First-principles data

We ran DFT-r2SCAN on cadmium carbodiimide (CdCN₂) in No. 166 and found that its electron effective mass is 0.66 mₑ. When LaMnGa in No. 129 is calculated with SevenNet-l3i5 (machine-learned potential), the cell volume per atom is 23 Å3/atom. We ran DFT-r2SCAN on Fe₂Pt₃Co in No. 123 and found that its density of states within about 0.4 eV of the Fermi energy is 0.663 states/eV per atom, its spin polarization near EF is -56.42 % and its maximum local spin moment is 3.276 μ_B. When RbCu2Cl2I in P21/m is calculated with DFT-PBEsol, the calculated Eg is 2.0 eV. We ran vdW-DF-C09 on elemental manganese (Mn) in No. 191 and found that its density of states within about 0.4 eV of the Fermi energy is 1.158 states/eV per atom. We ran DFT-r2SCAN on Sc₃BiSbTe in No. 10 (m/n superlattice, m = 1, n = 1) and found that its formation enthalpy is -1.1 eV/atom. When Cu3Ni3Sn2 in P-6m2 (1 + 1 superlattice) is calculated with DFT-PBEsol, the density of states within about 0.4 eV of the Fermi energy is 0.534 states/eV per atom. We ran mTASK on Ir₂TeSeF₂ in No. 156 (m/n superlattice, m = 1, n = 1) and found that its hole effective mass (harmonic mean over directions) is 1.149 mₑ.